Calculated properties

HSE06 with spin-orbit coupling run on CuAl5O8 (space group F-43m) finished: calculated band gap Eg = 2.66 eV